formula, space group, functional, result
monoclinic Y2Pd3Si2 (yttrium palladium silicide), C2/m, r²SCAN, density of electronic states at ε_F 0.49 per eV per atom
hexagonal Nb2V3Ir intermetallic, P63/mmc, r²SCAN, interband contribution to ε_2 at 0.5 eV 88; interband contribution to ε_2 at 0.75 eV 54; interband contribution to ε_2 at 1 eV 45; interband contribution to ε_2 at 1.25 eV 38; interband contribution to ε_2 at 1.5 eV 38; interband contribution to ε_2 at 2 eV 36
Nb2Pd3, I4/mmm, r²SCAN, interband contribution to ε_2 at 0.5 eV 86; interband contribution to ε_2 at 0.75 eV 75; interband contribution to ε_2 at 1 eV 69; interband contribution to ε_2 at 1.25 eV 44; interband contribution to ε_2 at 1.5 eV 32; interband contribution to ε_2 at 2 eV 21
tetragonal Ti3ZnGa2 intermetallic, P4/mmm, r²SCAN, unscreened Drude plasma energy 3.73 eV; smallest principal Drude plasma energy ħω_p 2.32 eV; lowest bulk plasmon energy 15.65 eV; fraction of incident sunlight absorbed by an opaque specimen 45 %; daylight transmittance of a 10 nm film 26 %; hyperbolic window width 0.00 eV